Calculated properties

Crystal & Symmetry & Case & Method & Result & measured \\
\hline
tetragonal BHfPt$_{6}$Zr & P4mm & - & SevenNet-0 (machine-learned potential) & E$_{f}$ -0.9 eV atom⁻¹ & - \\
AlCTi$_{2}$ MAX phase & P6$_{3}$/mmc & - & GGA-PBEsol & near-Fermi-level density of states (DOS, window half-width ≈ 0.2 eV) 0.345 states/eV per atom & - \\
tetragonal HfO$_{8}$Si$_{2}$Zr & I$\bar{4}$m2 & - & SevenNet-l3i5 (machine-learned potential) & atomic volume 11 A^3/atom & - \\
hexagonal AgBMgO$_{3}$ & P6$_{3}$/mmc & - & PBE0@PBE & calculated direct gap E$_{g}$,dir 3.889 eV & - \\
monoclinic LuPSb & C2 & - & rSCAN & near-Fermi-level density of states (DOS, window half-width ≈ 0.4 eV) 0.210 states/eV per atom & - \\
moissanite-6H (CSi) & - & P63mc starting geometry (form 1) & GGA-PBE & E$_{f}$ -0.3 eV atom⁻¹ & formation enthalpy = -0.338 eV/atom (6H, 298 K) \\
orthorhombic Hf$_{2}$O$_{6}$Ti & Immm & - & rSCAN & atomic volume 10 A^3/atom & - \\
trigonal CdMgO$_{3}$Zn & P3m1 & - & GGA-PBEsol & E$_{f}$ -1.7 eV atom⁻¹ & - \\